Calculated properties

clean Rh(111), ordered monolayer of the sulfonic acid C6H6O3S (R-SO3H → RSO3* + ½ H2, R = phenyl), 4.6 molecules per nm², 2 per cell by rev-vdW-DF2 -> average number of bonds to the surface 3 per molecule, average length of the bonds between the molecule's oxygen and surface rhodium 2.20 Å